Calculated properties

Q: What does r²SCAN-D4//ωB97X-D3(BJ) give for gaseous Sc(SiMe3)Cl2 (name: dichloro(trimethylsilyl)scandium) (remark: not checked against measurements)?
A: The vertical IP is 7.83 eV, the adiabatic ionization energy (rearranged cation) is 6.90 eV, the vertical electron affinity (VEA) is 1.39 eV, the AEA is 1.69 eV and the vertical electron detachment energy of the anion is 1.91 eV.

Q: What does transition-state theory on rev-vdW-DF2//r²SCAN+rVV10 give for the reaction HfCp(NMe2)3 → C11H22HfN3* + H* (by C-H scission; HfCp(NMe2)3 = (cyclopentadienyl)tris(dimethylamido)hafnium) at a full inhibitor layer of hexafluoroacetylacetone (enol) (bound by Hhfac → C5HO2F6* + ½ H2; 2.7 per nm²) on Cu (111), bare (cell footprint 1.48 nm², gas pressure set to 10 Pa) (remark: not checked against measurements; a product has no bond to the surface, and might desorb; an unconfirmed saddle; assumes that the H is carried off; the inhibitors move aside, over an unknown barrier; with estimated vibrations)?
A: The log10 of the site-normalized net reaction rate in s⁻¹ at 150 °C, with competing channels neglected is -13.1, the log10 of the site-normalized net reaction rate in s⁻¹ at 250 °C, with competing channels neglected is -11.1 and the log10 of the site-normalized net reaction rate in s⁻¹ at 350 °C, with competing channels neglected is -9.7.

Q: What does r²SCAN + Landauer transport give for the (50-51)[1-210] symmetric tilt grain boundary in hcp Ru (remark: this method missed its lab check; may not be converged)?
A: The resistance-area product is 0.505 fΩ m², the mean probability of electron backscattering at the interface is 42.0 % and the Landauer conductance per unit cross-sectional area is 0.8308 ×10¹⁵ S/m².

Q: What does rev-vdW-DF2 give for the sublimation Co2(CO)8(s) → Co2(CO)8(g) (molecular crystal, space group P21/m, 4 formula units per primitive cell) (remark: this method missed its lab check on differences between like compounds; this functional's sublimation energies depend on the pseudopotentials)?
A: The static energy of sublimation ΔE_sub, phonons and molecular vibrations excluded is 86.0 kJ mol⁻¹, the molar sublimation enthalpy Δ_subH_m(298 K) is 81.1 kJ mol⁻¹, the crystal dissociation energy into unrelaxed monomers is 89.4 kJ mol⁻¹ and the energy change upon gas-phase geometry optimization of a molecule extracted from the crystal is -3.3 kJ mol⁻¹.

Q: What does harmonic transition-state theory on r²SCAN+rVV10//rev-vdW-DF2 give for the dissociation of adsorbed AlH(N(CH₃)₂) into adsorbed AlH and adsorbed N(CH₃)₂ on Al-terminated Al₃Ti(110) (remark: the same calculation in rev-vdW-DF2 missed its lab check on barriers)?
A: The base-10 logarithm of the forward reaction rate constant in s⁻¹ at 200 °C is 4.0, the base-10 logarithm of the forward reaction rate constant in s⁻¹ at 300 °C is 5.7, the base-10 logarithm of the forward reaction rate constant in s⁻¹ at 400 °C is 6.8 and the log10 of the backward rate constant in site⁻¹ s⁻¹ at 300 °C and unit coverages is 7.9.

Q: What does harmonic transition-state theory on optB88-vdW//rev-vdW-DF2 give for the reaction RhCp(CO)2* + O* → Rh(cyclo[CCHCHCHCH])(CO)2* + OH* on Rh(111) precovered with 10.2 O per nm² (in-plane cell area 1.57 nm²) (remark: the same calculation in rev-vdW-DF2 missed its lab check on clean surfaces' barriers; may be too fast, as any rise to the separated fragments isn't counted)?
A: The log10 of the forward rate constant in site⁻¹ s⁻¹ at 200 °C and unit coverages is -6.9, the log10 of the forward rate constant in site⁻¹ s⁻¹ at 300 °C and unit coverages is -3.4 and the log10 of the forward rate constant in site⁻¹ s⁻¹ at 400 °C and unit coverages is -1.0.

Q: What does PBEsol on HSE06 geometries give for an O vacancy (VO) in m-hafnia (charge -2, spin 1, on the O site with 4 Hf at a mean 2.20 Å, about C1 symmetry, nucleus: Hf with 7 O at 2.06 to 2.24 Å, 3.42 Å from the atom with the most spin) (remark: hardly checked against measurements for such a metal; the ground state is unsure; the orbital term is left out, and may be large; the isotropic part lacks core polarization)?
A: The isotropic hyperfine coupling constant of ¹⁷⁷Hf is 11.4 MHz and the ¹⁷⁷Hf anisotropic hyperfine parameter b (A∥ = a + 2b) is -0.48 MHz.

Q: What does r²SCAN give for an O atom (bonded to 2 In and 1 Ga; 3.32 Å from the defect) at an O vacancy holding two H (charge +2; as one H on metal and a hydroxyl; the missing O was bonded to 2 In and 2 Zn; nearest metals Zn at 1.9 Å, Zn at 2.0 Å, In at 2.3 Å, In at 2.7 Å and Ga at 3.5 Å) in a-InGaZnO₄ at a low density of 5.24 g/cm³ (remark: such values missed their lab check; a learned potential made the glass)?
A: The NQCC C_Q for ¹⁷O is 4.76 MHz and the electric-field-gradient (EFG) asymmetry η is 0.25.

Task: estimate the r²SCAN result for Tc on Si's site in α-quartz SiO2 (P3221) (in its lowest form at each charge) (remark: the supercell may bias an open shell's anisotropy; not checked against measurements).
Answer: lowest eigenvalue of the elastic dipole tensor in charge state +1, with the Fermi level at the VBM (positive for lattice expansion) -1.0 eV, middle eigenvalue of the elastic dipole tensor, charge state +1, EF at the valence band maximum (positive for lattice expansion) 1.6 eV and largest principal elastic dipole component, q = +1, Fermi level referenced to and set at the VBM (positive sign for lattice dilation) 3.1 eV

Task: estimate the ωB97M-V/C-PCM//B3LYP-D4 result for the cleavage of the Si–N bond of the silicon nitride cluster model Si(NH₂)₂F-NHSiH₃ by NH₃ in aqueous solution (1 M etchant, 3 more waters treated explicitly, associative channel) (remark: this method missed its lab check; the vibrations don't confirm a saddle).
Answer: first transition-state free energy with respect to infinitely separated reactants (silicon–oxygen bond formation and hydrogen transfer, 25 °C) 54.3 kJ mol⁻¹

Task: estimate the r²SCAN result for a Ge vacancy near the interface of pseudomorphic Si₀.₇₅Ge₀.₂₅ on Si(001) (7.6 Å from interface 1 on the Si₀.₇₅Ge₀.₂₅ side, at a site with 2 Ge and 2 Si nearest neighbours) (remark: one site in one model; the same calculation in HSE06 missed its lab check).
Answer: (0/-1) charge transition level above the VBM of Si₀.₇₅Ge₀.₂₅ 0.26 eV

Q: What does PBE0-D3(BJ)//ωB97X-D3(BJ) give for the gas-phase ion-pair formation e⁻ + CrO2HEt → CrO2H⁻ + C2H5⁺ + e⁻ (remark: not checked against measurements; the double hybrid and the other functionals disagree)?
A: The reaction threshold energy from thermochemistry at 0 K is 7.30 eV.